Calculated properties

Within r2SCAN on HSE06 geometries, the (V_O–V_O) defect complex in m-hafnia (charge -1, spin 1/2, on the O site with 4 Hf at a mean 2.20 Å and the O site with 4 Hf at a mean 2.20 Å, about Ci symmetry, nucleus: O with 3 Hf at 2.05 to 2.10 Å, 2.05 Å from the atom with the most spin, mean of 2 alike) is found to have a ¹⁷O quadrupole coupling constant of -0.71 MHz and an integrated spin magnetization in the atom's Voronoi volume of 0.017 electrons.